Simulation summary

When V2IrC [R3m] is calculated with HSE06, the E_form is -0.7 eV per atom.
When HgZnCdSe3 [Cc] (uniaxially strained by +1% along [010]) is calculated with Stillinger-Weber (force field), the lowest zone-centre optic mode frequency (negative when imaginary) is 59.85 cm-1.